Simulation summary

At the r2SCAN level, the (112) surface of Sc4IrAl3 [Pmmm] shows an E_vac − EF of 3.84 eV.

At the r2SCAN level, La3Ge2Si2 (40-1) [C2/m] shows an E_vac − EF of 3.32 eV.

At the r2SCAN level, AlNi3Sc3 (114) [Cmcm] (spin polarisation off) shows an E_vac − EF of 3.83 eV.

At the r2SCAN level, Cu4BaS4 (100) [I4/m] shows an E_vac − EF of 3.84 eV.

According to r2SCAN, AlFe3Sc2 (10-12) [P63/mmc] has an E_vac − EF of 3.37 eV.

According to r2SCAN, the (105) surface of Ta5Mn4Ru [P4/mmm] (no spin) has an E_vac − EF of 4.72 eV.

At the r2SCAN level, TcTa (110) [Pm-3m] shows an E_vac − EF of 4.68 eV.

At the r2SCAN level, Zr2HfC2 (10-1) [C2/c] shows an E_vac − EF of 3.23 eV.

At the r2SCAN level, Cr23C6-type Fe23B6 (100) [Fm-3m] shows an E_vac − EF of 4.37 eV.

At the r2SCAN level, the (10-10) surface of Re2C [P63/mmc] shows an E_vac − EF of 5.06 eV.

According to r2SCAN, the (112) surface of Mn2AlSi [I4/mmm] has an E_vac − EF of 4.58 eV.

According to r2SCAN, the (110) surface of HfTiRu2 [P4/mmm] has an E_vac − EF of 4.39 eV.

At the r2SCAN level, AlCoFe2 (112) [Immm] shows an E_vac − EF of 4.74 eV.

At the r2SCAN level, RuThSi2 (001) [P21/m] shows an E_vac − EF of 4.45 eV.

According to r2SCAN, GaNbCo2 (110) [Fm-3m] has an E_vac − EF of 4.43 eV.

At the r2SCAN level, Ga2Ti6N (20-21) [P-3m1] shows an E_vac − EF of 3.95 eV.

According to r2SCAN, the (001) surface of FeCo4Ni7 [P-1] has an E_vac − EF of 4.97 eV.

According to r2SCAN, Bi2Mg2La (10-11) [P-3m1] has an E_vac − EF of 3.05 eV.

According to r2SCAN, CuTi3O (130) [Cmcm] has an E_vac − EF of 3.83 eV.

At the r2SCAN level, MoZrN2 (111) [Pnma] shows an E_vac − EF of 3.61 eV.

According to r2SCAN, ZnZr2 (107) [I4/mmm] has an E_vac − EF of 3.73 eV.

According to r2SCAN, β1-trinickel silicide (110) (spin polarisation off) has an E_vac − EF of 4.78 eV.

According to r2SCAN, tantalum (100) [Im-3m] has an E_vac − EF of 3.77 eV. In experiments on it, the work function is 4.1 eV (single crystal, (100) face, recommended from several methods).

At the r2SCAN level, niobium-germanium (110) [P42/n] shows an E_vac − EF of 3.69 eV.